Calculated properties

We ran TPSS on Pb_Sn in delta-SnAu (on 1 of 16 sublattice sites) (remark: doubtful) and found that its DOS within ~0.4 eV of EF is 0.331 states/eV per atom.
We ran DFT (PBE) on neutral Va_W in W2TaN3 in P-6m2 (24-atom host supercell) and found that its DOS within ~0.4 eV of EF is 0.245 states/eV per atom.
When Zr2AlAsTe2 in P-4m2 is calculated with rev-vdW-DF2, the DOS within ~0.4 eV of EF is 0.265 states/eV per atom.
When Cu_Co (next to 8 Co and 4 Ta) in Co6NbTa in P4/mmm (16.7% Cu doping) is calculated with DFT (PBEsol) (remark: doubtful: the average over energy may be far from the value at the Fermi level itself, and can even change the other way), the DOS within ~0.4 eV of EF is 0.743 states/eV per atom.
When a neutral Ge vacancy in simple cubic Ge in Pm-3m (32-atom cell) is calculated with DFT-LDA, the DOS within ~0.4 eV of EF is 0.431 states/eV per atom.
We ran DFT (PBE) on Co4WTi in P-6m2 and found that its DOS within ~0.4 eV of EF is 1.490 states/eV per atom, its spin polarisation near the Fermi level is -6.17 % and its highest spin moment of any atom is 0.902 Bohr magnetons.
We ran r2SCAN meta-GGA on a neutral Sc vacancy in Sc4Ir7Si6 in Im-3m (34-atom cell) and found that its DOS within ~0.4 eV of EF is 0.448 states/eV per atom.
When a neutral Zr vacancy (site 1 of 2) in Zr3NbN4 in Cmmm (32-atom cell) is calculated with DFT (PBEsol), the DOS within ~0.4 eV of EF is 0.289 states/eV per atom.
We ran DFT (PBE) on neutral N_i in WN in P63/mmc (32-atom host supercell) and found that its DOS within ~0.4 eV of EF is 0.335 states/eV per atom.
When CuZrSiAs in P4/nmm is calculated with optB86b-vdW, the DOS within ~0.4 eV of EF is 0.198 states/eV per atom.
We ran r2SCAN meta-GGA on In substituting for Mo (site 1 of 2) in delta-MoN in P63mc (1 in 16) and found that its DOS within ~0.4 eV of EF is 0.383 states/eV per atom.
When a neutral Sn vacancy in SnSiGe2 in R3m (28-atom cell) is calculated with DFT (PBE), the DOS within ~0.4 eV of EF is 0.245 states/eV per atom.
When ZrRuNiSi2 in F222 is calculated with WC, the DOS within ~0.4 eV of EF is 0.508 states/eV per atom.
When YLa2Se3 in Immm is calculated with AM05, the DOS within ~0.4 eV of EF is 0.533 states/eV per atom.
When HfVN2 in P3m1 (under +2.4% of biaxial strain in the (0001) plane) is calculated with DFT (PBEsol), the DOS within ~0.4 eV of EF is 0.561 states/eV per atom.
When WK2Cl6 in Fm-3m is calculated with DFT (PBEsol) (remark: doubtful), the DOS within ~0.4 eV of EF is 0.770 states/eV per atom.